DFT results

We ran G0W0@r²SCAN on NiRb2O2 (#139) (start: r²SCAN) and found that its band gap by G0W0 from r2SCAN is 4.04 eV, its least direct gap within one spin by G0W0 from r2SCAN is 4.05 eV, its splitting of the conduction edge between the spins by G0W0 from r2SCAN is 0.00 eV and its splitting of the valence edge between the spins by G0W0 from r2SCAN is 0.00 eV.

We ran G0W0@r²SCAN on V2MgO5 (#63) (start: r²SCAN) and found that its band gap by G0W0 from r2SCAN is 3.55 eV, its least direct gap within one spin by G0W0 from r2SCAN is 3.57 eV, its splitting of the conduction edge between the spins by G0W0 from r2SCAN is 0.00 eV and its splitting of the valence edge between the spins by G0W0 from r2SCAN is 0.00 eV.

We ran G0W0@r²SCAN on VAlO3 (#148) (start: r²SCAN) and found that its band gap by G0W0 from r2SCAN is 2.06 eV, its least direct gap within one spin by G0W0 from r2SCAN is 2.19 eV, its splitting of the conduction edge between the spins by G0W0 from r2SCAN is 0.00 eV and its splitting of the valence edge between the spins by G0W0 from r2SCAN is 0.00 eV.

When inverse trirutile WCr2O6 (start: r²SCAN) is calculated with G0W0@r²SCAN, the band gap by G0W0 from r2SCAN is 1.99 eV, the least direct gap within one spin by G0W0 from r2SCAN is 2.20 eV, the splitting of the conduction edge between the spins by G0W0 from r2SCAN is 0.00 eV and the splitting of the valence edge between the spins by G0W0 from r2SCAN is 0.00 eV.

We ran G0W0@r²SCAN on TiFe3Na3O8 (#10) (start: r²SCAN) and found that its band gap by G0W0 from r2SCAN is 2.84 eV, its least direct gap within one spin by G0W0 from r2SCAN is 2.87 eV, its splitting of the conduction edge between the spins by G0W0 from r2SCAN is 0.00 eV and its splitting of the valence edge between the spins by G0W0 from r2SCAN is 0.00 eV.

When spinel cobalt manganite (start: r²SCAN) is calculated with G0W0@r²SCAN, the band gap by G0W0 from r2SCAN is 1.76 eV, the least direct gap within one spin by G0W0 from r2SCAN is 1.77 eV, the splitting of the conduction edge between the spins by G0W0 from r2SCAN is 0.00 eV and the splitting of the valence edge between the spins by G0W0 from r2SCAN is 0.00 eV.

We ran G0W0@r²SCAN on CrGaO3 (#148) (start: r²SCAN) and found that its band gap by G0W0 from r2SCAN is 4.47 eV, its least direct gap within one spin by G0W0 from r2SCAN is 4.49 eV, its splitting of the conduction edge between the spins by G0W0 from r2SCAN is 0.00 eV and its splitting of the valence edge between the spins by G0W0 from r2SCAN is 0.00 eV.

We ran G0W0@r²SCAN on CaMnF6 (R-3) (start: r²SCAN) and found that its band gap by G0W0 from r2SCAN is 6.94 eV, its least direct gap within one spin by G0W0 from r2SCAN is 6.94 eV, its splitting of the conduction edge between the spins by G0W0 from r2SCAN is 0.06 eV and its splitting of the valence edge between the spins by G0W0 from r2SCAN is 1.12 eV.